KZnP in P-6m2
functional: HSE06
computed E_gap: 1.51 eV

CrTi2 in I4/mmm, under biaxial strain of +1.5% in the (001) plane
functional: SCAN
mean density of states in a window of roughly ±0.2 eV centred on EF: 1.579 states/eV per atom
Fermi-surface average of vF: 2.522 10⁵ m/s
strain energy per atom: 5.155 meV atom⁻¹
avg. in-plane stress (+ = tension): 3.612 GPa

Pt5NiCr2 in I4/mmm
functional: r2SCAN
mean density of states in a window of roughly ±0.2 eV centred on EF: 0.914 states/eV per atom
spin polarization near EF: 31.36 %
largest on-site spin moment: 3.130 μ_B

AlGa4BP6 in P3m1
functional: PBEsol
lowest Γ-point phonon frequency excluding acoustic modes (imaginary reported as negative): 53.88 cm^-1